amorphous In-Zn-O with In:Zn = 1:5, O atom (neighbours Zn at 1.97 Å (which has 4 O), Zn at 2.04 Å (4 O), Zn at 2.11 Å (4 O), In at 2.11 Å (5 O)), undefected host, quenched structure no. 2, broadening width 1 eV, energies corrected to reproduce the experimental peak in ZnO; LAK with a full core hole on r2SCAN geometries (remark: such values missed their lab check; a learned potential made the glass); leading-edge position of the O K-edge XAS at σ$_{abs}$ = 0.25 Mb: 531.90 eV; centroid energy of the O K-edge absorption spectrum between 528 and 548 eV: 538.37 eV; O K-edge XANES peak energy (peak 1 of 3): 534.0 eV; O K-edge absorption peak energy (2nd of 3 peaks): 537.0 eV; O K-edge XANES peak position (peak 3 of 3): 547.1 eV
a-InGaZnO$_4$ (cooling rate 270 K/ps), O atom (neighbours Zn at 1.93 Å (which has 4 O), Zn at 2.09 Å (4 O), In at 2.18 Å (4 O), In at 2.23 Å (6 O); 3.15 Å from the defect) at an O vacancy (charge 0; the missing O was bonded to 2 In and 1 Ga; nearest metals In at 1.7 Å, In at 1.8 Å, Ga at 2.4 Å, Ga at 3.5 Å and In at 3.7 Å), spectral broadening 1 eV, measured ZnO peak used as the energy calibration standard; LAK with a full core hole on r2SCAN geometries (remark: such values missed their lab check; a learned potential made the glass; includes a lasting rearrangement of the glass); leading-edge position of the O K-edge XAS at σ$_{abs}$ = 0.25 Mb: 531.34 eV; centroid energy of the O K-edge absorption spectrum between 528 and 548 eV: 538.28 eV; O K-edge XANES peak energy (peak 1 of 4): 533.5 eV; O K-edge absorption peak energy (2nd of 4 peaks): 537.9 eV; O K-edge XANES peak position (peak 3 of 4): 541.5 eV; location of the 4th of 4 maxima in the O K-edge absorption cross-section: 545.4 eV
amorphous In-Ga-O with In:Ga = 3:1, O atom (neighbours Ga at 1.94 Å (which has 5 O), In at 2.05 Å (6 O), In at 2.09 Å (6 O)), undefected host, quenched structure no. 7, broadening width 1 eV, energies corrected to reproduce the experimental peak in ZnO; r2SCAN with half a core hole (remark: such values missed their lab check; a learned potential made the glass); leading-edge position of the O K-edge XAS at σ$_{abs}$ = 0.25 Mb: 531.49 eV; centroid energy of the O K-edge absorption spectrum between 528 and 548 eV: 538.79 eV; O K-edge XANES peak energy (peak 1 of 3): 534.0 eV; O K-edge absorption peak energy (2nd of 3 peaks): 537.5 eV; O K-edge XANES peak position (peak 3 of 3): 540.9 eV
In$_2$O$_3$ in the amorphous phase, O atom (neighbours In at 2.16 Å (which has 5 O), In at 2.17 Å (5 O), In at 2.21 Å (5 O), In at 2.22 Å (6 O)), undefected host, quenched structure no. 6, broadening width 1 eV, energies corrected to reproduce the experimental peak in ZnO; LAK with a full core hole on r2SCAN geometries (remark: such values missed their lab check; a learned potential made the glass); leading-edge position of the O K-edge XAS at σ$_{abs}$ = 0.25 Mb: 531.79 eV; centroid energy of the O K-edge absorption spectrum between 528 and 548 eV: 538.01 eV; O K-edge XANES peak energy (peak 1 of 4): 533.5 eV; O K-edge absorption peak energy (2nd of 4 peaks): 536.5 eV; O K-edge XANES peak position (peak 3 of 4): 538.9 eV; location of the 4th of 4 maxima in the O K-edge absorption cross-section: 543.9 eV
a-InGaZnO (In:Ga:Zn = 2:3:1), O atom (neighbours Ga at 1.87 Å (which has 4 O), Zn at 1.93 Å (4 O), Zn at 2.00 Å (5 O), In at 2.38 Å (5 O)), undefected host, quenched structure no. 4, broadening width 1 eV, energies corrected to reproduce the experimental peak in ZnO; LAK with a full core hole on r2SCAN geometries (remark: such values missed their lab check; a learned potential made the glass); leading-edge position of the O K-edge XAS at σ$_{abs}$ = 0.25 Mb: 532.60 eV; centroid energy of the O K-edge absorption spectrum between 528 and 548 eV: 538.56 eV; O K-edge XANES peak energy (peak 1 of 3): 535.2 eV; O K-edge absorption peak energy (2nd of 3 peaks): 543.7 eV; O K-edge XANES peak position (peak 3 of 3): 545.8 eV
a-InGaZnO (In:Ga:Zn = 1:2:1), O atom (of a hydroxyl; neighbours Ga at 1.88 Å (which has 4 O), In at 2.11 Å (4 O); H at 1.005 Å; 1.0 Å from the defect) at interstitial H (charge +1; as a hydroxyl; nearest metals Ga at 2.4 Å, Ga at 2.5 Å, In at 2.6 Å, Ga at 2.7 Å and In at 3.0 Å), spectral broadening 1 eV, measured ZnO peak used as the energy calibration standard; r2SCAN with a full core hole (remark: such values missed their lab check; a learned potential made the glass); leading-edge position of the O K-edge XAS at σ$_{abs}$ = 0.25 Mb: 533.56 eV; centroid energy of the O K-edge absorption spectrum between 528 and 548 eV: 539.77 eV; O K-edge XANES peak energy (peak 1 of 2): 534.7 eV; O K-edge absorption peak energy (2nd of 2 peaks): 539.3 eV
amorphous Ga-Zn-O with Ga:Zn = 5:1, O atom (neighbours Ga at 1.82 Å (which has 4 O), Ga at 1.85 Å (4 O), Zn at 2.05 Å (5 O)), undefected host, quenched structure no. 2, broadening width 1 eV, energies corrected to reproduce the experimental peak in ZnO; r2SCAN with a full core hole (remark: such values missed their lab check; a learned potential made the glass); leading-edge position of the O K-edge XAS at σ$_{abs}$ = 0.25 Mb: 532.66 eV; centroid energy of the O K-edge absorption spectrum between 528 and 548 eV: 538.49 eV; O K-edge XANES peak energy (peak 1 of 2): 536.7 eV; O K-edge absorption peak energy (2nd of 2 peaks): 543.8 eV
a-InGaZnO (In:Ga:Zn = 1:3:6), O atom (neighbours Ga at 1.85 Å (which has 4 O), Zn at 1.97 Å (3 O), Zn at 2.04 Å (5 O), Zn at 2.21 Å (4 O); 2.92 Å from the defect) at an O vacancy (charge 0; the missing O was bonded to 1 Ga and 3 Zn; nearest metals Ga at 1.6 Å, Zn at 1.6 Å, Zn at 2.1 Å, Zn at 2.4 Å and Ga at 3.4 Å), spectral broadening 1 eV, measured ZnO peak used as the energy calibration standard; LAK with a full core hole on r2SCAN geometries (remark: such values missed their lab check; a learned potential made the glass); leading-edge position of the O K-edge XAS at σ$_{abs}$ = 0.25 Mb: 531.97 eV; centroid energy of the O K-edge absorption spectrum between 528 and 548 eV: 538.85 eV; O K-edge XANES peak energy (peak 1 of 4): 535.1 eV; O K-edge absorption peak energy (2nd of 4 peaks): 537.6 eV; O K-edge XANES peak position (peak 3 of 4): 543.2 eV; location of the 4th of 4 maxima in the O K-edge absorption cross-section: 546.3 eV
amorphous In-Zn oxide (In:Zn = 1:3), O atom (neighbours Zn at 1.94 Å (which has 4 O), Zn at 1.95 Å (4 O), Zn at 1.98 Å (4 O), Zn at 2.10 Å (4 O)), defect-free, quenched sample 6, 1 eV broadening, energy scale calibrated to ZnO's measured peak; r2SCAN with half a core hole (remark: such values missed their lab check; a learned potential made the glass); leading-edge position of the O K-edge XAS at σ$_{abs}$ = 0.25 Mb: 531.65 eV; centroid energy of the O K-edge absorption spectrum between 528 and 548 eV: 538.94 eV; O K-edge XANES peak energy (peak 1 of 3): 534.8 eV; O K-edge absorption peak energy (2nd of 3 peaks): 536.9 eV; O K-edge XANES peak position (peak 3 of 3): 542.9 eV
amorphous Ga-Zn oxide (Ga:Zn = 2:1), O atom (neighbours Ga at 1.81 Å (which has 4 O), Zn at 1.93 Å (4 O), Zn at 1.93 Å (4 O)), defect-free, quenched sample 6, 1 eV broadening, energy scale calibrated to ZnO's measured peak; r2SCAN with half a core hole (remark: such values missed their lab check; a learned potential made the glass); leading-edge position of the O K-edge XAS at σ$_{abs}$ = 0.25 Mb: 532.23 eV; centroid energy of the O K-edge absorption spectrum between 528 and 548 eV: 538.99 eV; O K-edge XANES peak energy (peak 1 of 2): 536.3 eV; O K-edge absorption peak energy (2nd of 2 peaks): 547.3 eV
amorphous In-Ga-Zn oxide (In:Ga:Zn = 2:1:3), O atom (neighbours In at 2.07 Å (which has 5 O), In at 2.16 Å (5 O), In at 2.21 Å (6 O), Zn at 2.37 Å (6 O)), defect-free, quenched sample 2, 1 eV broadening, energy scale calibrated to ZnO's measured peak; r2SCAN with a full core hole (remark: such values missed their lab check; a learned potential made the glass); leading-edge position of the O K-edge XAS at σ$_{abs}$ = 0.25 Mb: 531.19 eV; centroid energy of the O K-edge absorption spectrum between 528 and 548 eV: 538.04 eV; O K-edge XANES peak energy (peak 1 of 4): 533.9 eV; O K-edge absorption peak energy (2nd of 4 peaks): 536.9 eV; O K-edge XANES peak position (peak 3 of 4): 539.5 eV; location of the 4th of 4 maxima in the O K-edge absorption cross-section: 544.8 eV
amorphous In-Zn-O with In:Zn = 2:1, O atom (neighbours Zn at 2.07 Å (which has 4 O), In at 2.14 Å (6 O), In at 2.18 Å (5 O), In at 2.25 Å (5 O)), undefected host, quenched structure no. 3, broadening width 1 eV, energies corrected to reproduce the experimental peak in ZnO; LAK with a full core hole on r2SCAN geometries (remark: such values missed their lab check; a learned potential made the glass); leading-edge position of the O K-edge XAS at σ$_{abs}$ = 0.25 Mb: 531.47 eV; centroid energy of the O K-edge absorption spectrum between 528 and 548 eV: 538.43 eV; O K-edge XANES peak energy (peak 1 of 3): 533.3 eV; O K-edge absorption peak energy (2nd of 3 peaks): 540.4 eV; O K-edge XANES peak position (peak 3 of 3): 544.2 eV
amorphous Ga2O3, random O atom, defect-free; r2SCAN with a full core hole (remark: such values missed their lab check; a learned potential made the glass); arithmetic mean of the oxygen K-edge onsets of 64 sites (defined at 0.25 Mb, 1 eV spectral broadening, energy axis calibrated with the measured ZnO peak): 532.81 eV; lowest O K-edge XAS onset energy among 64 sites (at a cross section of 0.25 Mb, broadened by 1 eV, aligned to the experimental ZnO peak): 531.68 eV; max E$_{onset}$ of the O K edge (64 sites, σ$_{abs}$ = 0.25 Mb, broadening 1 eV, aligned to exp. ZnO peak): 533.82 eV; SD (1σ) of the O K-edge XANES onset energy over 64 sites: 0.42 eV; photon energy at which the O K-edge absorption cross-section rises to 0.25 Mb (mean of the 3 sites where the absorber is bonded to 2 Ga, 1 eV broadening, calibrated on the experimental ZnO peak): 531.86 eV; photon energy at which the O K-edge absorption cross-section rises to 0.25 Mb (mean of the 56 sites where the absorber is bonded to 3 Ga, 1 eV broadening, calibrated on the experimental ZnO peak): 532.86 eV
amorphous In-Ga-O with In:Ga = 2:1, O atom (of a hydroxyl; neighbours In at 2.15 Å (which has 6 O), In at 2.16 Å (6 O); H at 0.969 Å; 0.97 Å from the defect) at interstitial H (charge +1; as a hydroxyl; nearest metals In at 2.5 Å, In at 2.6 Å, In at 2.8 Å, Ga at 2.9 Å and In at 3.0 Å), spectral broadening 1 eV, measured ZnO peak used as the energy calibration standard; r2SCAN with a full core hole (remark: such values missed their lab check; a learned potential made the glass; includes a lasting rearrangement of the glass); leading-edge position of the O K-edge XAS at σ$_{abs}$ = 0.25 Mb: 533.24 eV; centroid energy of the O K-edge absorption spectrum between 528 and 548 eV: 539.19 eV; O K-edge XANES peak energy (peak 1 of 3): 535.8 eV; O K-edge absorption peak energy (2nd of 3 peaks): 541.0 eV; O K-edge XANES peak position (peak 3 of 3): 546.1 eV
amorphous In-Ga-Zn oxide (In:Ga:Zn = 2:1:2), O atom (neighbours Ga at 1.91 Å (which has 3 O), Ga at 1.98 Å (5 O), Zn at 2.03 Å (4 O), In at 2.29 Å (6 O); 2.97 Å from the defect) at an O vacancy (charge 0; the missing O was bonded to 1 In, 1 Ga and 1 Zn; nearest metals Ga at 1.6 Å, In at 1.6 Å, Zn at 2.0 Å, In at 3.3 Å and Zn at 3.4 Å), 1 eV broadening, energy scale calibrated to ZnO's measured peak; r2SCAN with half a core hole (remark: such values missed their lab check; a learned potential made the glass); leading-edge position of the O K-edge XAS at σ$_{abs}$ = 0.25 Mb: 531.93 eV; centroid energy of the O K-edge absorption spectrum between 528 and 548 eV: 539.17 eV; O K-edge XANES peak energy (peak 1 of 2): 533.8 eV; O K-edge absorption peak energy (2nd of 2 peaks): 540.5 eV
amorphous In-Ga oxide (In:Ga = 1:5), O atom (neighbours Ga at 1.81 Å (which has 4 O), Ga at 1.86 Å (4 O), Ga at 2.11 Å (5 O)), defect-free, quenched sample 6, 1 eV broadening, energy scale calibrated to ZnO's measured peak; r2SCAN with half a core hole (remark: such values missed their lab check; a learned potential made the glass); leading-edge position of the O K-edge XAS at σ$_{abs}$ = 0.25 Mb: 532.68 eV; centroid energy of the O K-edge absorption spectrum between 528 and 548 eV: 539.50 eV; O K-edge XANES peak energy (peak 1 of 3): 535.5 eV; O K-edge absorption peak energy (2nd of 3 peaks): 539.9 eV; O K-edge XANES peak position (peak 3 of 3): 545.1 eV